DFT results

Q: What does PBE give for SrPdZnGe2 (space group #119) (+3% uniaxial strain along [100], other dimensions held)?
A: The uniaxial stress, positive in tension is 3.278 GPa.

Q: What does revPBE+D3 give for ZnSnO2 (space group #129)?
A: The hole mass (harmonic mean over directions) is 0.686 m_e.

Q: What does LDA give for Ge4SSeTe2 (space group C2/m)?
A: The volume is 22.2 Å³/atom.

Task: estimate the PBE result for Tm2Mn3Zn3Sn3 (space group #38).
Answer: volume 20.2 Å³/atom

Q: What does PBE give for Al3PAsSb (space group #44)?
A: The hole mass (harmonic mean over directions) is 0.236 m_e.

Task: estimate the r2SCAN+rVV10 result for Lu3InGaN5 (space group R3m).
Answer: electron effective mass 0.42 m_e

Task: estimate the PBEsol0 result for LiC (space group #71).
Answer: calculated band gap 5.33 eV

Q: What does PBEsol give for SrTi2SnO6 (space group #123) (remark: without LO-TO splitting)?
A: The highest zone-center phonon is 730 cm-1.